Calculated properties

CsK2Yb(PO4)2 (#164) by DFT-r2SCAN -> me* (DOS) 8.8 m_e, effective density of states in the conduction band at 300 K 6.5e+20 cm^-3, energy of the next same-spin conduction band above the lowest conduction band 4.80 eV, separation between Ec↑ and Ec↓ 4.80 eV, effective mass of holes 9.9 m_e, hole DOS mass mdh 9.9 m_e
LaRuZn3 (P21/m) by DFT-r2SCAN -> ε1 at 633 nm 2.3, Im(ε) at 633 nm 22
CuSb2S4 (#227) by DFT-r2SCAN -> mean net atomic charge of Cu from Bader analysis 0.64 e, mean net atomic charge of Sb from Bader analysis 1.31 e, mean net atomic charge of S from Bader analysis -0.82 e
Ta6GaSb (Pm-3) by DFT-r2SCAN -> elastic stiffness C11 314 GPa, elastic stiffness C12 136 GPa, elastic stiffness C44 38.3 GPa